First-principles data

## CaGdPt4 (F-43m, #216)
r²SCAN results
density ρ: 14.44 g/cm3
formation energy ΔE_cp relative to the most competing phases: 5 meV per atom
cohesive energy: 5.89 eV atom⁻¹
N(E_F): 0.72 per eV per atom

## GdMnB4 (Pbam, #55)
r²SCAN results
density ρ: 7.18 g/cm3
formation energy ΔE_cp relative to the most competing phases: -36 meV per atom
cohesive energy: 5.95 eV atom⁻¹
N(E_F): 0.21 per eV per atom